DFT results

Within HISS, Gd incorporated on the Y sublattice (4-fold site) in tetragonal Y3Si2 [P4/mbm] (1 in 18) is found to have a N(E) within ~0.4 eV of E_F of 0.507 states/eV per atom, a near-E_F spin polarization of 19.86 %, a total spin moment m_s of the cell of 11.69 Bohr magnetons and a maximum atom-resolved spin moment of 7.368 Bohr magnetons.
Within SOGGA, a neutral Ti antisite on the Pt site (13-fold site) in monoclinic TiPt2CuAl2 [P2/m] (36-atom cell, from the pure elements) (remark: doubtful: it includes the strain energy of another functional's geometry) is found to have an E_form of 0.67 eV.
Within r²SCAN, monoclinic CsRb2Au3SbAs [Cm] (remark: doubtful: it includes the strain energy of another functional's geometry) is found to have a mixing energy relative to CsRb2Au3Sb2 and CsRb2Au3As2 in the R-3m structure of 1.775 meV per atom.
The (110) surface of RbKAu2 [Amm2] (10.0 Å film) was studied in HSE06, where its ionisation energy equals 3.25 eV.
Within LDA, rhombohedral Cd2HgO3 (10-10) [R-3m] (4.9 Å film) (remark: doubtful) is found to have a workfunction of 5.42 eV.
A neutral Zr antisite on the Sn site in cubic Ba2ZrSnO6 [Fm-3m] (40-atom cell, from the pure elements) was studied in MACE-MPA-0 (machine-learned potential), where its E_form equals -4.88 eV.
Within HSE06, monoclinic ordered Sn0.6Si0.4 [Cm] is found to have a N(E) within ~0.4 eV of E_F of 0.046 states/eV per atom.
Within r²SCAN, the (010) surface of InGaBP3 [Cm] (3.7 Å film) is found to have an ionisation energy of 5.65 eV.
Within r²SCAN, a neutral Mg antisite on the Sb site in hexagonal Mg7Sb [P-6m2] (48-atom cell) (remark: doubtful) is found to have a N(E) within ~0.4 eV of E_F of 0.398 states/eV per atom.
Within r²SCAN+D3(BJ)-ATM, the neutral O interstitial in Cr3Si-type Ta3Pt (32-atom cell) is found to have a N(E) within ~0.4 eV of E_F of 0.812 states/eV per atom.
hexagonal dimagnesium silicide [P-62m] was studied in LDA, where its N(E) within ~0.4 eV of E_F equals 0.248 states/eV per atom.
Within rVV10, HfTa2WC4 [Cm] is found to have a N(E) within ~0.4 eV of E_F of 0.322 states/eV per atom.
A neutral Sn vacancy in AgAlSnSe4 [Imma] (28-atom cell, from the pure elements) was studied in PET-OMAD-S (machine-learned potential), where its E_form equals 3.82 eV.
Within LDA, Na incorporated on the Ca sublattice in hexagonal CaPdO3 [P6322] (1 in 6) (remark: doubtful) is found to have a total spin moment m_s of the cell of 0.001 Bohr magnetons and a maximum atom-resolved spin moment of 0.000 Bohr magnetons.
Within PBEsol, the (110) surface of WCo5Al4 [P4/mmm] (7.8 Å film) is found to have a workfunction of 4.89 eV.
Within HSE06, Pb incorporated on the Co sublattice (12-fold site) in hexagonal Co2Al5 [P63/mmc] (1 in 8) is found to have a N(E) within ~0.4 eV of E_F of 0.292 states/eV per atom.
tetragonal NbNiSi2 (100) [P4/nmm] (5.3 Å film) was studied in MACE-MPA-0 (machine-learned potential), where its E_surf equals 2.27 J m⁻².
A (100)-oriented slab of Pd2Au2Bi (about 14 Å thick (on the ordered crystal's own axes)) was studied in HSE06, where its workfunction equals 4.79 eV.
Within EAM (force field), orthorhombic ordered Mo0.75W0.25Pt2 [Immm] is found to have an isotropic aggregate V_S of 1.645 km/s and a Debye characteristic temperature from elastic data of 218.8 K.
Within r²SCAN+SOC, Ag incorporated on the Pt sublattice in orthorhombic PtNi2Cu5 [Pbam] (1 in 4) is found to have a N(E) within ~0.4 eV of E_F of 0.736 states/eV per atom.
orthorhombic MgRuIn2 (010) [Cmcm] (10.5 Å film) was studied in r²SCAN, where its average nearest-neighbor distance equals 2.684 Å, its separation of the film's two opposite outermost atomic planes equals 8.975 Å and its shortest nearest-neighbor distance equals 2.588 Å.
The (001) surface of MgZrRh [Pnma] (16.3 Å film) was studied in PBEsol, where its workfunction equals 3.57 eV.
monoclinic Au6In3Sb2 (001) [P21/c] (9.8 Å film) was studied in PET-OMat-S (machine-learned potential) (remark: doubtful: the cells may differ in a second way, such as a distortion that only some of them made, so their differences needn't come from the stated change), where its E_surf equals 0.31 J m⁻².
Bi incorporated on the Cu sublattice in hexagonal CuCNS [P63mc] (1 in 8) was studied in PBEsol (remark: doubtful), where its change in cell volume per atom equals 2.817 %.
In2GaAlN4 [Amm2] was studied in r²SCAN, where its lattice constant a equals 3.315 Å, its unit-cell parameter b equals 6.632 Å and its unit cell dimension c equals 9.514 Å.
A neutral Bi vacancy in ZrBi [P213] (32-atom cell, Zr-rich) was studied in r²SCAN, where its E_form equals 1.73 eV.
Within HLE17, orthorhombic ordered Cd0.75Hg0.25Se (110) [Pmc21] (11.3 Å film) is found to have a calculated minimum direct energy gap of 1.745 eV.
hexagonal ordered HfSb0.25As0.5P0.25 (11-20) [P-6m2] (7.5 Å film) was studied in r²SCAN, where its E_surf equals 1.45 J m⁻².
Within HISS, orthorhombic Pd3In2As (100) [Cmc21] (11.6 Å film) is found to have a N(E) within ~0.2 eV of E_F of 0.435 states/eV per atom.
Within LDA, S incorporated on the P sublattice (site 2 of 4) in monoclinic Ga4NP2As [Cm] (1 in 12) (remark: doubtful: it includes the strain energy of another functional's geometry) is found to have a ΔE_sub of 0.07 eV.
Mg6Y6PdPtAg2Al2 [P-6] was studied in r²SCAN, where its cell volume per atom equals 22.9 Å³/atom.
Within rev-vdW-DF2, hexagonal HfPdAs (10-10) [P-62m] (5.7 Å film) is found to have a N(E) within ~0.2 eV of E_F of 0.799 states/eV per atom.